Calculated properties

crystal & symmetry & case & functional & remark & result & expt. \\
\hline
CuPt-ordered InGaAs2 & R3m & (11-20) surface, 6.3 Å film & PBEsol & - & electron affinity (EA) 4.61 eV & - \\
δ-WN & - & Sb substituting for W (Sb$_\text{W}$), 25% Sb & LDA & - & N(E) within ~0.4 eV of E$_F$ 0.357 states/eV per atom & - \\
Sb2S3 & R-3m & neutral S vacancy (6-fold site), 35-atom cell, S-rich & PBEsol+D3 & doubtful: it includes the strain energy of another functional's geometry & E$_{form}$ 1.88 eV & - \\
SnPtS$_2$Se$_2$ & Pm, no. 6 & two-dimensional crystal, 2 layers & PBE+D3(BJ) & - & cleavage energy 0.49 J m⁻² & - \\
In2Ga4As3P3 & Cm & - & PBEsol & - & electron effective mass m* 0.05 m_e & - \\
SnMgO$_2$ (010) & P2$_1$/m, no. 11 & 3.5 Å film & PBE+D3(BJ) & - & VBM depth below vacuum 4.68 eV & - \\
SbGaSe$_2$Te & Cm, no. 8 & - & PET-OMAD-S (machine-learned potential) & doubtful: it includes the strain energy of another functional's geometry & E$_f$ -0.24 eV per atom & - \\
ZrSnS2Se2 & Pm & - & PET-MAD-S 1.6 (machine-learned potential) & doubtful: it includes the strain energy of another functional's geometry & E$_f$ -1.04 eV per atom & - \\
wurtzite GaAs & P63mc & - & HSE06@PBE & - & theoretical electronic band gap 1.15 eV & GaAs (phase not stated): band gap = 1.42 eV (approximate, undoped) \\
ordered Sn$_{0.125}$Ge$_{0.625}$Si$_{0.25}$ & P3m1, no. 156 & Tl substituting for Sn (Tl$_\text{Sn}$), 1 in 4 & PET-MAD-S 1.6 (machine-learned potential) & - & substitution energy 0.85 eV & - \\
Ca$_3$BN$_3$ (110) & P4/mmm, no. 123 & 10.1 Å film & PBE & - & electron affinity (EA) 2.04 eV & - \\
ordered SnS$_{0.5}$Se$_{1.5}$ & P-3m1, no. 164 & - & HSE06 & - & theoretical lowest direct band-gap energy E$_{dir}$ 1.453 eV & - \\